Calculations on an arsenic-on-nitrogen substitution complexed with a scandium-on-gallium substitution in alpha-GaN (charge +2, spin 1, about Cs symmetry, nucleus: Ga with 4 N at 1.92 to 1.97 Å, 5.01 Å from the atom with the most spin, mean of 2 alike) with DFT-HSE06 (remark: rough, as it's sensitive to the k-mesh; the isotropic part lacks core polarization) yield an isotropic ⁶⁹Ga hyperfine coupling a of -10.8 MHz and an axial ⁶⁹Ga hyperfine coupling b (A∥ = a + 2b) of 2.47 MHz.